Simulation summary

formula & symmetry & case & theory & lowest optical-branch frequency at the BZ center (negative for an imaginary mode) [1/cm] \\
\hline
HfTiN2 & P4/mmm & +2% biaxial strain in the (001) plane & PET-OMAD-S (machine-learned potential) & 195.0 \\
Sr$_{2}$GaNbO$_{6}$ & P4/mmm, No. 123 & - & MACE-MPA-0 (machine-learned potential) & -37.54 \\
Hf2Si4C3Ge3 & P3m1 & - & PET-OMAD-S (machine-learned potential) & 34.89 \\
Mg$_{3}$ZnO$_{4}$ & Cmmm, No. 65 & -1.6% [010] uniaxial strain & rigid-ion Morse (force field) & 163.2 \\